{"formula": "elementary step HCOOH* ⟶ HCOO* + H* on an Ir(111) surface precovered with hexafluoroacetylacetonate at 1.9 nm⁻²", "case": "1.61 nm² cell, hfac: hexafluoroacetylacetonate", "xc": "harmonic transition-state theory on RPBE//rev-vdW-DF2", "log10 of the reverse rate coefficient in s⁻¹ per surface site at 300 °C, for unit coverages of the reacting species": 7.4}